Crystal	Case	Method	Remark	Result
aminated m-HfO2(001) (3.8 μ-NH2 and 3.8 μ-OH per nm²)	reaction [C6H5N]H* + HfCl4 → [C6H5N]HfCl3* + HCl at a full inhibitor layer of aniline (bound by aniline + NH2* → C6H6N* + NH3; 3.8 per nm²), less one molecule per cell,, A = 1.06 nm² per cell	rev-vdW-DF2//r2SCAN+rVV10	not checked against measurements; the slab has a lower form	E(separated products) − E(separated reactants) -0.13 eV
W (110), bare	reaction [C6H5O3P]H* + Hf(NMe2)4 → [C6H5O3P]Hf(NMe2)3* + HNMe2 (Hf(NMe2)4 = tetrakis(dimethylamido)hafnium) at a full inhibitor layer of phenylphosphonic acid (bound by PhPO3H2 → PC6H6O3* + ½ H2; 2.0 per nm²), 1.48 nm² surface unit cell, gas-phase pressure of 10 Pa	transition-state theory on optB88-vdW//r2SCAN+rVV10	not checked against measurements; an upper limit; with estimated vibrations	base-10 logarithm of the reactive sticking coefficient, 250 °C 0.0
methylated a-SiO2 (SiOCH model) with 2.8 Si-CH3 and 1.4 OH per nm²	reaction [C9H17N2]* + Ru(tmm)(CO)3 → [C9H17N2]Ru(tmm)(CO)2* + CO (Ru(tmm)(CO)3 = tricarbonyl(trimethylenemethane)ruthenium) at a full inhibitor layer of 1,3-diisopropylimidazol-2-ylidene (bound by IiPr + H* → C9H17N2*; 0.7 per nm²), A = 1.45 nm² per cell	optB88-vdW//r2SCAN+rVV10	not checked against measurements; a product has no bond to the surface, and might desorb; one patch of a glass that a learned potential made; the slab may have a lower form	reaction energy from the separated reactants to the adsorbed products 1.43 eV
pristine TiN(100)	reaction Mo(CO)6 → Mo(CO)5* + CO* at a full inhibitor layer of hexafluoroacetylacetone (enol) (bound by Hhfac → C5HO2F6* + ½ H2; 2.8 per nm²), less one molecule per cell,, 1.78 nm² surface unit cell, gas-phase pressure of 10 Pa	transition-state theory on r2SCAN+rVV10	not checked against measurements; its electronic state is in doubt; with estimated vibrations	Arrhenius activation energy of the reaction from the adsorbed state at 250 °C 1.58 eV; log10 of the pre-exponential factor for the reaction from the adsorbed state in s⁻¹ at 250 °C 13.1; log10 of the surface reaction rate constant relative to the adsorbed state, k in s⁻¹, T = 250 °C -2.2; lg(k_rev/s⁻¹), T = 250 °C 6.6; log10 of the forward rate per site in s⁻¹ at 250 °C, ignoring the reverse reaction -9.2